Ge vacancy near the relaxed Si0.25Ge0.75(001)/SiO2 interface, at a depth of 6.1 Å in the Si0.25Ge0.75 from interface 2, with 3 Ge + 1 Si as nearest neighbors / r2SCAN (remark: one site in one model; shallow levels aren't counted; a nearby site is lower; a lower state of another sort isn't counted) / stable charge with the Fermi level at the VBM of Si0.25Ge0.75 0.00 e / stable charge with the Fermi level at the CBM of Si0.25Ge0.75 -2 e